Computed values

crystal	system	functional	remark	result
CsCl-type CsI	neutral iodine-site vacancy (VI), net charge 0, unpaired electrons: 1	RPA+ on r2SCAN's orbitals	this method missed its lab check	formation energy (against half a free I2 molecule) 4.26 eV
polar orthorhombic HfO2	neutral oxygen-site vacancy (VO) (on the site with bonds of Hf 2.03, Hf 2.14, Hf 2.14 Å), net charge 0	CCSD(T) embedded in RPA+	this method missed its lab check	formation energy (against half a free O2 molecule) 7.08 eV
NaI	neutral I vacancy, rock-salt, charge 0, unpaired electrons: 1	RPA+ on HSE06's orbitals	this method missed its lab check	formation energy (against half a free I2 molecule) 4.18 eV
ordered ferroelectric Hf0.5Zr0.5O2	neutral oxygen-site vacancy (VO) (on the site with bonds of Zr 2.13, Hf 2.13, Hf 2.25, Zr 2.26 Å), net charge 0	CCSD(T) embedded in RPA+	this method missed its lab check	formation energy (against half a free O2 molecule) 6.84 eV
InGaZnO4	neutral O vacancy (on the site with bonds of Ga 1.89, Ga 1.89, Zn 2.00, Zn 2.34 Å), ordered crystalline, charge 0	HSE06	this method missed its lab check	formation energy (against half a free O2 molecule) 4.48 eV
CsCl-type CsCl	neutral chlorine-site vacancy (VCl), net charge 0, unpaired electrons: 1	RPA+ on HSE06's orbitals	this method missed its lab check	formation energy (against half a free Cl2 molecule) 4.99 eV
rock-salt CsF	neutral fluorine-site vacancy (VF), net charge 0, unpaired electrons: 1	RPA+ on r2SCAN's orbitals	not checked against measurements	formation energy (against half a free F2 molecule) 6.27 eV